Task: estimate the r2SCAN+rVV10 result for CdCs<sub>2</sub>I<sub>3</sub>Br (Immm).
Answer: electron DOS effective mass 0.49 m_e, conduction band effective density of states N<sub>c</sub> at 300 K 8.5e+18 cm^-3, energy separation to the next conduction band 2.55 eV, m<sub>h</sub>* 3.1 m_e, valence band DOS mass 9.1 m_e and valence-band effective DOS at 300 K 6.9e+20 cm^-3

Task: estimate the r2SCAN+rVV10 result for BiTe<sub>2</sub> (C2/m).
Answer: bulk modulus (K) 21.0 GPa

Q: What does r²SCAN give for Ni<sub>6</sub>Co<sub>2</sub>W (C2/m)?
A: The magnetization is 0.58 T and the spin polarization at E<sub>F</sub> is -42 %.

Task: estimate the r²SCAN result for Ga<sub>5</sub>Cu<sub>2</sub>Y<sub>4</sub> (P2/m).
Answer: bare Drude plasma energy 4.23 eV, minimum principal-axis bare plasma energy ħω_p,min 3.14 eV, energy of the lowest plasmon mode 13.98 eV, localized surface plasmon resonance quality factor −ε<sub>1</sub>/ε<sub>2</sub> at 633 nm 0.23, solar absorptance at zero transmittance 38 % and T<sub>lum</sub> (film thickness 10 nm) 28 %

Q: What does r²SCAN give for Li2Ga (Cmcm)?
A: The density of electronic states at ε<sub>F</sub> is 0.21 per eV per atom.

Q: What does r²SCAN give for SnInAu<sub>4</sub>Sb<sub>2</sub> (I4/mmm)?
A: The shortest Au–In bond length is 2.84 Å, the shortest Au–Sb bond length is 2.84 Å and the shortest Au–Sn bond length is 2.84 Å.

Task: estimate the r²SCAN result for HfZrNi6 (P63/mmc).
Answer: hafnium 5d occupation number per atom 3.2, hafnium 5d band centre (filled states only, Fermi level at zero) -3.24 eV, zirconium 4d occupation number per atom 3.2, zirconium 4d band centre (filled states only, Fermi level at zero) -3.49 eV, nickel 3d occupation number per atom 8.9 and nickel 3d band centre (filled states only, Fermi level at zero) -2.31 eV

Task: estimate the r²SCAN result for ZnRh<sub>2</sub>Y<sub>2</sub> (Immm).
Answer: yttrium 4d occupation number per atom 2.0, yttrium 4d band centre (filled states only, Fermi level at zero) -2.39 eV, rhodium 4d occupation number per atom 8.5, rhodium 4d band centre (filled states only, Fermi level at zero) -2.39 eV, zinc 3d occupation number per atom 9.9 and zinc 3d band centre (filled states only, Fermi level at zero) -7.21 eV

Q: What does r2SCAN+U+rVV10 give for MnNaCsCl<sub>6</sub> (P312)?
A: The effective mass of holes in the a–b plane is 25 m_e and the hole effective mass along c is 30 m_e.

Task: estimate the r2SCAN+rVV10 result for Y<sub>5</sub>Se<sub>6</sub> (C2/m).
Answer: modulus of rigidity (G) 42.6 GPa, tensile modulus 106 GPa, Poisson ratio 0.24, ρ 5.47 g/cm^3, bulk modulus (K) 68.3 GPa and elastic anisotropy index Aᵁ 1.2

Q: What does r²SCAN give for GaNiSc<sub>4</sub> (P2<sub>1</sub>/m)?
A: The free-carrier plasma frequency is 1.93 eV, the v<sub>F</sub>,rms is 1.91 ×10⁵ m/s, the interconnect figure of merit ρλ is 27.6 ×10⁻¹⁶ Ω m², the lowest Drude plasma frequency is 1.76 eV, the ħω_p (max) is 2.05 eV and the product of resistivity and electron mean free path along the most favourable axis is 22.8 ×10⁻¹⁶ Ω m².

Task: estimate the r²SCAN result for Zn<sub>5</sub>Nd (P6/mmm) (remark: metallic, and in good metals electrons carry most of the heat).
Answer: electron thermal conductivity k<sub>e</sub> at 300 K (WF law) 27 W/(m·K), B/G 1.91, compressional wave velocity 4.43 km s⁻¹, shear wave velocity 2.46 km s⁻¹, Debye sound velocity v<sub>D</sub> 2.74 km s⁻¹, Debye temp. 316 K and κ<sub>L</sub>,min 0.78 W/(m·K)